When a surface Hf atom (bonded to 6 O, and to O of the adsorbate; 1.1 Å below the adsorbate-free surface's top heavy atom) beside the adsorbed product of the step O-H* + Ti(OiPr)4 → O-Ti(OiPr)3* + iPrOH on hydroxyl-covered monoclinic HfO2(001) with a bridging OH density of 7.6 × 10¹⁴ cm⁻² (0.95 nm⁻² coverage) is calculated with r²SCAN+rVV10 (remark: the product may have lower forms), the d_min(Hf–O) is 2.01 Å, the longest Hf-O bond distance is 2.32 Å and the distance from surface Hf to the bonded O atom of the adsorbate is 2.24 Å.